Cu2MgSc (space group Fm-3m, No. 225), (1 1 0) surface, 4.5 Å film | DFT (r2SCAN) | density of states within about 0.2 eV of the Fermi level: 1.008 states/eV per atom
Mg2NiRhSb2 (space group Ibam, No. 72), (0 1 0) surface, 18.6 Å film | DFT (PBEsol) | density of states within about 0.2 eV of the Fermi level: 0.629 states/eV per atom
Hf5Fe4Pd (space group P4/mmm), (101) surface, 9.1 Å film | DFT (r2SCAN) (remark: doubtful) | density of states within about 0.2 eV of the Fermi level: 0.673 states/eV per atom | spin polarisation near the Fermi level: -33.32 % | largest spin moment on one atom: 2.012 μB
CuNiZr2 (space group P21/m, No. 11), (0 1 0) surface, 6.2 Å film | mBEEF | density of states within about 0.2 eV of the Fermi level: 1.010 states/eV per atom
ordered Hf0.25Zr0.5Ti0.25N (space group P-6m2, No. 187), (11-20) surface, 6.2 Å film | optB88-vdW | density of states within about 0.2 eV of the Fermi level: 0.536 states/eV per atom
Co3Ni (space group I4/mmm, No. 139), (1 0 0) surface, 5.2 Å film | DFT (PBEsol) | density of states within about 0.2 eV of the Fermi level: 1.448 states/eV per atom | spin polarisation near the Fermi level: -78.68 % | largest spin moment on one atom: 1.871 μB
MoV4 (space group R-3m, No. 166) | LDA (VWN) | density of states within about 0.2 eV of the Fermi level: 1.391 states/eV per atom
CaNRh (space group P4/mmm, No. 123), (1 1 0) surface, 10.1 Å film | DFT (r2SCAN) | density of states within about 0.2 eV of the Fermi level: 0.380 states/eV per atom
VRh8, (100) film, about 8 Å thick ({110} on the underlying cubic axes) | DFT (r2SCAN) | density of states within about 0.2 eV of the Fermi level: 1.115 states/eV per atom
NbPd, (101) thin film, about 9 Å thick ({111} on the underlying cubic axes) | DFT (PBEsol) | density of states within about 0.2 eV of the Fermi level: 0.993 states/eV per atom
AuHfZn4 (space group P6/mmm, No. 191) | MS0 | density of states within about 0.2 eV of the Fermi level: 0.344 states/eV per atom
NTiZr (space group C2/m, No. 12) | HSE12s | density of states within about 0.2 eV of the Fermi level: 0.545 states/eV per atom